First-principles data

Calculations on ordered Ga0.2Al0.8P (Imm2, No. 44) (uniaxial [010] strain of +1%, laterally clamped) with DFT (PBE) (remark: doubtful) yield a CBM effective mass of 0.35 m_0. With DFT (PBEsol), we obtain for In2GaAlO6 (R3, No. 146) (+3% biaxial strain parallel to (0001)) a CBM effective mass of 0.20 m_0. With DFT (PBEsol), we obtain for RbY2CuS4 (Cmcm, No. 63) a CBM effective mass of 0.70 m_0. Calculations on CaCdHg6S8 (P-42m) with DFT (PBE) (remark: doubtful: the gap is so narrow that the bands may be inverted) yield a CBM effective mass of 0.04 m_0. With PBE+D3(BJ), we obtain for Mg2GeSnN4 (Pc, No. 7) (+2% biaxial strain parallel to (001)) a CBM effective mass of 0.19 m_0. With r2SCAN meta-GGA, we obtain for NaBiS2 (I41/amd, No. 141) (+1% biaxial strain parallel to (001)) a CBM effective mass of 0.16 m_0. Calculations on ordered Sn0.125Si0.875C (Pm, No. 6) with TPSS yield a CBM effective mass of 0.34 m_0. With DFT (PBEsol), we obtain for SrHfO2F2 (R3m, No. 160) a CBM effective mass of 1.78 m_0. With DFT (PBE), we obtain for Cd4PTe2Br (Pmm2) (+1.6% uniaxial strain along [100]) a CBM effective mass of 0.07 m_0. With DFT (PBEsol), we obtain for YScSi2O7 (C2, No. 5) (+0.8% biaxial strain parallel to (100)) a CBM effective mass of 1.93 m_0. Calculations on Sn2ZrTiO6 (P4mm, No. 99) with LAK yield a CBM effective mass of 1.21 m_0. With PBEsol+D3(BJ), we obtain for CdMg2ZnS3Se (Cm, No. 8) (+2.4% biaxial strain parallel to (001)) a CBM effective mass of 0.19 m_0. Calculations on Cs2BaSnI6 (P4/m) with DFT (PBEsol) yield a CBM effective mass of 0.26 m_0. Calculations on SnZrO3 (P4mm, No. 99) with DFT (PBEsol) yield a CBM effective mass of 0.33 m_0. With LDA (VWN), we obtain for CuNbO3 (R-3c, No. 167) a CBM effective mass of 0.51 m_0. Calculations on CsCaBr3 (P63/mmc, No. 194) with PBE+D3(BJ) yield a CBM effective mass of 0.68 m_0. With MS2, we obtain for Al8As7P (Pmm2) (remark: doubtful) a CBM effective mass of 0.31 m_0. With r2SCAN+D3(BJ), we obtain for ordered In0.75Ga0.25Te (P3m1, No. 156) (-1% biaxial strain parallel to (0001)) a CBM effective mass of 0.12 m_0. Calculations on InAu7O4 (C2/m, No. 12) (+3% biaxial strain parallel to (100)) with DFT (PBE) yield a CBM effective mass of 0.71 m_0. Calculations on AlB7As8 (Imm2) with DFT-LDA yield a CBM effective mass of 0.21 m_0. Calculations on HfSiO4 (P-421m, No. 113) (at p = 2.5 GPa) with r2SCAN meta-GGA yield a CBM effective mass of 1.60 m_0. Calculations on YSc4InN6 (C2/m, No. 12) with LAK (remark: doubtful) yield a CBM effective mass of 0.42 m_0. Calculations on ScGa2AlO6 (Cm) with DFT-LDA yield a CBM effective mass of 0.35 m_0. With DFT (PBE), we obtain for Mg3SSeTe (Imm2, No. 44) a CBM effective mass of 0.22 m_0. With r2SCAN+D3(BJ), we obtain for ordered InSe0.5S0.5 (P-6m2, No. 187) ((0001)-plane biaxial strain: +2%, cell clamped out of plane) a CBM effective mass of 0.14 m_0. With r2SCAN meta-GGA, we obtain for ScTaO4 (P-4m2) (remark: doubtful) a CBM effective mass of 0.72 m_0. Calculations on HfZrSn2O8 (P2) with DFT-LDA yield a CBM effective mass of 0.40 m_0. With DFT (PBEsol), we obtain for Zr3TiSe8 (I-42m) (remark: doubtful: the gap is so narrow that the bands may be inverted) a CBM effective mass of 0.26 m_0. Calculations on HfPtS2Se2 (P2/m) with DFT-LDA (remark: doubtful) yield a CBM effective mass of 0.45 m_0. Calculations on AgAlPt2F12 (P-1, No. 2) with DFT (PBEsol) (remark: doubtful) yield a CBM effective mass of 3.92 m_0. With DFT (PBEsol), we obtain for Zr2TiSiO8 (Cmmm, No. 65) (uniaxial [100] strain of -3%, laterally clamped) a CBM effective mass of 1.49 m_0. With DFT (PBEsol), we obtain for Sr2TiSnO6 (P4/mmm, No. 123) (+1.12% shear deformation between [001] and [100]) (remark: doubtful) a CBM effective mass of 1.79 m_0.